Q: What does SevenNet-0+D3(BJ) (machine-learned potential) give for AsSb<sub>3</sub>Se<sub>3</sub>Te<sub>3</sub> (space group R3m)?
A: The volume is 28.0 Å³/atom.